| compound | symmetry | method | Pugh's ratio B/G | longitudinal acoustic velocity [km s⁻¹] | transverse speed of sound [km s⁻¹] | mean acoustic wave velocity [km s⁻¹] | θ$_D$ [K] | theoretical minimum κ$_L$ [W/(m K)] |
|---|---|---|---|---|---|---|---|---|
| triclinic C$_{22}$H$_{44}$N$_2$O$_4$ | P$\bar{1}$ | r²SCAN+rVV10 | 2.36 | 4.36 | 2.27 | 2.54 | 385 | 1.3 |